First-principles data

r²SCAN+U run on Ca2MnFeO5 (Pnma) finished: mass density = 4.07 g/cm³, energy relative to competing phases = 6 meV atom⁻¹
r²SCAN+rVV10 run on HfGeF8 (P2_1/c) finished: mass density = 4.55 g/cm³, energy relative to competing phases = 91 meV atom⁻¹, cohesive energy (E_coh) = 5.04 eV atom⁻¹
r2SCAN meta-GGA run on Nb5VS8 (Pmna) finished: mass density = 5.21 g/cm³, energy relative to competing phases = 34 meV atom⁻¹, cohesive energy (E_coh) = 5.62 eV atom⁻¹, electronic DOS g(EF) = 0.18 per eV per atom
r²SCAN+rVV10 run on RuWO5 (Pnna) finished: mass density = 7.88 g/cm³, energy relative to competing phases = 110 meV atom⁻¹, cohesive energy (E_coh) = 5.94 eV atom⁻¹
r²SCAN+U+rVV10 run on CrTiF8 (P4_12_12) finished: mass density = 3.43 g/cm³, energy relative to competing phases = 9 meV atom⁻¹
r²SCAN+rVV10 run on ZnGa2SiS6 (C2) finished: mass density = 3.35 g/cm³, energy relative to competing phases = 13 meV atom⁻¹, cohesive energy (E_coh) = 3.94 eV atom⁻¹
r2SCAN meta-GGA run on SrHf2CoP4 (P3m1) finished: mass density = 6.74 g/cm³, energy relative to competing phases = 133 meV atom⁻¹, cohesive energy (E_coh) = 5.16 eV atom⁻¹, electronic DOS g(EF) = 0.37 per eV per atom
r2SCAN meta-GGA run on GeNbO4 (P1), spin polarization neglected finished: mass density = 4.84 g/cm³, cohesive energy (E_coh) = 5.93 eV atom⁻¹
r2SCAN meta-GGA run on Hf3FeCo2N (P4mm) finished: mass density = 12.02 g/cm³, energy relative to competing phases = 159 meV atom⁻¹, cohesive energy (E_coh) = 6.07 eV atom⁻¹, electronic DOS g(EF) = 0.48 per eV per atom
r2SCAN meta-GGA run on Hf3GeC2 (R-3m) finished: mass density = 11.87 g/cm³, energy relative to competing phases = 13 meV atom⁻¹, cohesive energy (E_coh) = 7.34 eV atom⁻¹, electronic DOS g(EF) = 0.28 per eV per atom
r²SCAN+rVV10 run on ScWP2 (P-1) finished: mass density = 7.34 g/cm³, energy relative to competing phases = 208 meV atom⁻¹, cohesive energy (E_coh) = 5.79 eV atom⁻¹, electronic DOS g(EF) = 0.03 per eV per atom
r²SCAN+U run on BaV8O20 (P2) finished: mass density = 3.16 g/cm³, energy relative to competing phases = 38 meV atom⁻¹